Computed values

Q: What does GGA-PBEsol give for rhombohedral ordered Cd0.25Hg0.75Se0.125S0.125Te0.75 (R3m, no. 160)?
A: The ΔE_mix vs. R3m CdHg3SeTe3 and R3m CdHg3STe3 is 0.657 meV/atom.